When Si0.7Ge0.3 (alloy, amorphous) is measured, the optical gap is 1.55 eV (film, hydrogenated (a-Si1-xGex:H), glow discharge). With MS2, we obtain for Ge3Si7 [No. 8] a calculated widest gap in the density of states around E_F of 0.725 eV and a calculated energy gap between occupied and unoccupied states of 0.725 eV.
With CHGNet 0.3.0 (machine-learned potential), we obtain for the AlInN2 (11-20) surface [No. 160] (6.6 Å film) a surface energy of 0.9 J m-2.
With MACE-MPA-0+D3(BJ) (machine-learned potential), we obtain for ScIn3Ga2Al2O12 [No. 146] a volume of 11 Å³/atom.
Calculations on the (11-20) surface of Zn2SeTe [P3m1] (8.3 Å film) with PET-MAD-S 1.6 (machine-learned potential) yield a surface energy of 0.3 J m-2.
With r²SCAN, we obtain for Al2InGa3Sb6 [No. 8] a minimum nearest-neighbour distance of 2.653 Å.
With GGA-PBEsol, we obtain for the TiNiSi2 (100) surface [No. 59] (7.7 Å film) a calculated band gap E_g of 0.0 eV.
Calculations on LuScSi2O7 [No. 5] with HSE03 (remark: doubtful: it includes the strain energy of another functional's geometry) yield an E_mix (ref. Sc2Si2O7 and Lu2Si2O7, both C2/m) of 1.003 meV per atom.
With AM05, we obtain for Ga6Sb4AsP [Cm] (remark: doubtful: it includes the strain energy of another functional's geometry) an E_mix (ref. Ga3Sb2As and Ga3Sb2P, both Imm2) of 0.611 meV per atom.
Calculations on a (010) film of GaAl2N3 (about 14 Å thick ({110} on the underlying cubic axes), with Y for the outermost Al) with DFT-LDA yield an ionisation energy of 3.2 eV.
With GGA-PBEsol, we obtain for TaNb2W3C5 [No. 8] an E_f of -0.3 eV atom⁻¹.
Calculations on a neutral vacancy on the P sublattice in Si3P4 [No. 220] (28-atom cell, Si-rich) with MACE-MPA-0 (machine-learned potential) yield an energy of formation of 1.4 eV.
With GGA-PBE, we obtain for InGaBAl3N6 [No. 8] an avg. distance from Ga to its 4 NNs of 1.942 Å.
With BLYP, we obtain for a neutral Ge self-interstitial in GeSi4 [No. 8] (30-atom cell, Si-rich) (remark: doubtful: it includes the strain energy of another functional's geometry) an energy of formation of 4.4 eV.
With GGA-PBEsol, we obtain for Li4Cu3AgS4 [No. 121] a highest Gamma-point phonon wavenumber of the calculated cell of 446.6 1/cm and an E_mix (ref. LiCuS and LiAgS, both P42/mmc) of 3.496 meV per atom.
Calculations on L10 AgPd with GGA-PBE yield a calculated band gap E_g of 0.0 eV.
With AM05, we obtain for the YSc2N3 (110) surface [No. 139] (4.6 Å film) a surface energy of 1.1 J m-2.
With PBE+D3(BJ), we obtain for the Mg3ZnO4 (010) surface [No. 12] (7.6 Å film) an EA of 3.4 eV.
With PBE+D3, we obtain for SnSi2S6 [No. 5] an E_f of -0.7 eV atom⁻¹.
With DFT-LDA, we obtain for the (11-20) surface of InGaAsSb [R3m] (6.4 Å film) an EA of 5.0 eV.
With GGA-PBEsol, we obtain for TaB2 [Cmmm] a density of states within about 0.4 eV of the Fermi energy of 0.315 states/eV per atom, a Drude plasma energy ħω_p averaged over directions of 9.170 eV and a bulk resistivity × MFP, directional mean of 5.816 10⁻¹⁶ Ω m².
Calculations on WMoO4 [Cm] with PBE+D3(BJ) yield a directionally averaged hole effective mass (harmonic mean) of 0.475 m_e, a G_Hill of 59.81 GPa, a Young's modulus (Voigt–Reuss–Hill average) of 151.0 GPa and a Poisson's ratio (Hill) of 0.263.
With GGA-PBE, we obtain for a neutral vacancy on the N sublattice (site 3 of 4) in InSc3N4 [No. 25] (32-atom cell) (remark: doubtful) a total spin moment m_s of the cell of 0.333 μ_B and a maximum spin magnetic moment on a single atom of 0.015 μ_B.
With DFT-LDA, we obtain for a sheet of TaWTe4 a calculated band gap E_g of 0.0 eV.
Calculations on Fe at the Mo position in TaWMo2 [No. 225] (1 in 16) with GGA-PBEsol yield a substitution energy of 0.5 eV.
With r²SCAN, we obtain for Bi2P2Te3 [No. 12] a density of states within about 0.4 eV of the Fermi energy of 0.284 states/eV per atom.
With GGA-PBE, we obtain for Al at the Sn position in SnGe7 [No. 38] (1 in 4) a substitution energy of 0.0 eV.
With r2SCAN+D3(BJ), we obtain for a neutral As vacancy (site 6 of 6) in In7AlAs6Sb2 [Pm] (32-atom cell) a calculated energy gap between occupied and unoccupied states of 0.000 eV.
Calculations on the (100) surface of AgCuAl [C2/m] (13.1 Å film) with GGA-PBEsol yield an average nearest-neighbor distance of 2.642 Å, a slab thickness between the outermost nuclei of 11.27 Å and a minimum nearest-neighbour distance of 2.544 Å.
With GGA-PBE, we obtain for O at the N position (site 2 of 2) in beta-Sn3N4 (1 in 16) a substitution energy of -2.4 eV.
Calculations on a neutral vacancy on the In sublattice in α′-Ag3In [No. 221] (32-atom cell, In-rich) with GGA-PBE (remark: doubtful: it includes the strain energy of another functional's geometry) yield an energy of formation of 0.4 eV.
Calculations on Li at the Mg position (4-fold site) in Mg2AlN2I [No. 119] (1 in 10) with HSE yield a calculated widest gap in the density of states around E_F of 2.720 eV, a calculated energy gap between occupied and unoccupied states of 0.211 eV, a total spin moment m_s of the cell of 0.997 μ_B and a maximum spin magnetic moment on a single atom of 0.158 μ_B.
With DFT-LDA, we obtain for a neutral S-on-Se antisite in a sheet of Ga2SeS (48-atom cell) a calculated widest gap in the density of states around E_F of 1.640 eV and a calculated energy gap between occupied and unoccupied states of 1.640 eV.